At the PBE level, Y₂ZnO₄ [R3m] (-1.5% (11-20) biaxial strain) shows a lattice constant a of 3.631 Å, a unit-cell edge length c of 26.34 Å, a density of 5.014 g cm⁻³, an average nearest-neighbour interatomic distance of 2.106 Å, a shortest bond length from Y to its first coordination sphere of 2.114 Å and a longest Y–neighbour distance in the first coordination sphere of 2.402 Å.